Task: estimate the DFT-HSE06 result for an O vacancy near the interface of amorphous Al2O3 on amorphous SiO2 (5.4 Å into the amorphous Al2O3 from interface 2, at a site bonded to 2 Al) (remark: one site in one model; a nearby site is lower; a lower state of another sort isn't counted; includes a wider rearrangement of the stack; not converged with the cell's size; a lower structure may be missing; this method missed its lab check).
Answer: defect level (+2/0) above EV of a-Al2O3 4.26 eV, trap depth below the conduction band of amorphous Al2O3, +2/0 transition 1.18 eV, defect level (+2/0) above EV of a-SiO2 4.75 eV and trap depth below the conduction band of amorphous SiO2, +2/0 transition 2.72 eV